Calculated properties

SrCu2GeS4 (I-42m); r2SCAN; E_f -0.90 eV atom⁻¹
Ba2WO5 (Pnma); r2SCAN; E_f -2.95 eV atom⁻¹
orthorhombic perovskite scandium chromite; r2SCANh; E_f -3.19 eV atom⁻¹
ScSbS3 (P21/m); r2SCAN+D4; E_f -1.22 eV atom⁻¹
Cs2PtSe2 (Immm); r2SCAN+rVV10; E_f -1.09 eV atom⁻¹
Zr5In2C3 (R-3m); r2SCAN; E_f -0.88 eV atom⁻¹
BaSc2(SeO3)4 (P-1); r2SCAN; E_f -2.00 eV atom⁻¹
TiFeCo4Si2 (P4/mmm); r2SCAN; E_f -0.54 eV atom⁻¹
LuGa24Al7N32 (P1); r2SCANh; E_f -0.91 eV atom⁻¹
YMn2O5 (Pbam); HSE06; E_f -2.48 eV atom⁻¹
MgPd14Ga (P4/mmm); r2SCAN; E_f -0.25 eV atom⁻¹
AgPt5Se8 (F-43m); r2SCAN; E_f -0.33 eV atom⁻¹